First-principles data

At the r2SCAN on r2SCAN+rVV10 geometries level, a substrate-free Hf$_{0.5}$Zr$_{0.5}$O$_2$ film 6 cation layers thick, cut parallel to the ($\bar{1}$11) plane of the monoclinic P21/c crystal (Hf and Zr in alternate planes, with 2 H2O taken up on each face, doped with 2 La for Hf and 1 O vacancy per 44 Å² cell, dopants in the outermost cation layer at the face with the higher vacuum level before doping) (remark: not checked against measurements; includes a lasting rearrangement of the host) shows an E$_{sol}$ (from h-La$_2$O$_3$, releasing m-HfO$_2$) of -0.160 eV per La.
According to PBEsol on r2SCAN+rVV10 geometries, a free-standing (110) film of 6 cation layers cut from rutile (P42/mnm) TiO2 (2×1 cell, bare, doped with 2 La for Ti and 1 O vacancy per 38 Å² cell, dopants in the middle layers) (remark: not checked against measurements) has a solution energy (taking up hexagonal La2O3 and giving off rutile TiO2) of 0.443 eV per La and a size of the change in the vacuum-level discontinuity caused by doping of 0.52 eV.
According to PBEsol on r2SCAN+rVV10 geometries, a Pca2_1 ZrO$_2$ (001) slab in vacuum (6 cation layers) (polar axis c, 1×2 cell, 2 OH⁻ on the positive face and 2 H⁺ on the negative face, doped with 1 La for Zr plus 1 interstitial H per 53 Å² cell, dopants in the outermost cation layer at the positive face) (remark: not checked against measurements) has an E$_{sol}$ vs. La$_2$O$_3$ (hexagonal, consumed), H$_2$O (consumed) and ZrO$_2$ (monoclinic, released) of -1.571 eV per La.